Within DFT-r2SCAN, Tl4Ru4O13 (R-3m) is found to have a shear modulus of 82 GPa and a Young's modulus of 208 GPa.